[DFT-r2SCAN] LaMg2AuSn (I4mm): number of electrons in occupied 5d states per La atom = 2.2, barycentre of the filled part of the La 5d band referenced to the Fermi energy = -1.95 eV, number of electrons in occupied 4f states per La atom = 0.2, barycentre of the filled part of the La 4f band referenced to the Fermi energy = -1.36 eV, number of electrons in occupied 5d states per Au atom = 9.7, barycentre of the filled part of the Au 5d band referenced to the Fermi energy = -4.91 eV
[r2SCAN+rVV10 shifted to the HSE06 gap] triclinic C14H10CuN2O11Sr (P-1): refractive index at 589 nm in a direction 12° from the a axis = 1.56, n at 589 nm along the indicatrix axis 13° from the crystallographic c axis = 1.92, refractive index at 589 nm nearly normal to the ac plane = 2.03
[r2SCAN+U] hexagonal HfMn2Ba3O9 (P63/mmc): NN Mn–O separation = 1.91 Å, NN Hf–O separation = 2.08 Å, NN Ba–O separation = 2.87 Å
[r2SCAN+rVV10] triclinic C6H22N4O16P4Zn4 (P-1): mean Bader charge on nitrogen atoms = -1.14 e, mean Bader charge on hydrogen atoms = 0.28 e, mean Bader charge on zinc atoms = 1.40 e, mean Bader charge on carbon atoms = 0.28 e, mean Bader charge on phosphorus atoms = 3.87 e, mean Bader charge on oxygen atoms = -1.53 e
[DFT-r2SCAN] ScCo2Al (Fm-3m): unscreened Drude ħω_p = 3.25 eV, lowest plasmon frequency = 15.83 eV, opaque-surface solar absorptance α_sol = 48 %, light transmittance τ_v of a 10 nm layer = 25 %, average interband ε₂ between 800 and 2500 nm = 23
[DFT-r2SCAN] hexagonal Co12La2As7 (P-6): Drude plasma energy ħΩ_p = 1.90 eV, rms electron group velocity at E_F = 2.13 ×10⁵ m/s, resistivity–mean free path product (ρλ) = 32.9 ×10⁻¹⁶ Ω m², lowest plasma frequency ω_p = 1.29 eV, largest intraband plasma frequency = 2.73 eV, resistivity × MFP along the best axis = 16.3 ×10⁻¹⁶ Ω m²
[DFT-r2SCAN] orthorhombic Sn5GaIn6 (Immm): N(E_F) = 0.40 per eV per atom
[DFT-r2SCAN] hexagonal Ni2Co3Y (P6/mmm): Drude plasma energy ħΩ_p = 4.26 eV, rms electron group velocity at E_F = 3.25 ×10⁵ m/s, resistivity–mean free path product (ρλ) = 11.5 ×10⁻¹⁶ Ω m², lowest plasma frequency ω_p = 4.15 eV, largest intraband plasma frequency = 4.47 eV, resistivity × MFP along the best axis = 11.3 ×10⁻¹⁶ Ω m²